1. MgO (magnesia), point defect Pt_Mg: DFT (r2SCAN) Bader charge of the Pt atom (defect charge +2) 1.47 e, Bader charge of the Pt atom (defect charge +1) 1.12 e, Bader charge of the Pt atom (defect charge 0) 0.73 e, Bader charge of the Pt atom (defect charge -1) 0.19 e, Bader charge of the Pt atom (defect charge -2) -0.45 e
2. tetragonal ordered Ge0.25Si0.75 (P-4m2), point defect Pt_Ge, chemically ordered alloy: DFT (r2SCAN) (remark: may be far off, from a poor partition) Bader charge of the Pt atom (defect charge +1) -1.72 e, Bader charge of the Pt atom (defect charge 0) -1.83 e, Bader charge of the Pt atom (defect charge -1) -1.93 e
3. CuAu-ordered GaAlAs2 (P-4m2), Pt on Al's site, an ordered alloy: DFT (r2SCAN) Bader charge of the Pt atom (defect charge +2) -0.30 e, Bader charge of the Pt atom (defect charge -2) -0.49 e
4. B-tantalum(V) oxide (C2/c), point defect Pt_i: DFT (r2SCAN) Bader charge of the Pt atom (defect charge +6) 1.89 e, Bader charge of the Pt atom (defect charge +5) 1.78 e, Bader charge of the Pt atom (defect charge +4) 1.60 e, Bader charge of the Pt atom (defect charge +2) 0.93 e, Bader charge of the Pt atom (defect charge 0) 0.17 e